DFT results

Crystal	Space group	Functional	Result	measured
tetragonal KZnAs	P4/nmm	r²SCAN	density 4.10 g/cm³; energy above competing phases 41 meV/atom; cohesive energy 2.30 eV/atom	-
orthorhombic CaFe<sub>2</sub>O<sub>4</sub>	Cmcm	r²SCAN+U	density 4.78 g/cm³; energy above competing phases 21 meV/atom	CaFe2O4 (Pnma): density = 4.68 g/cm³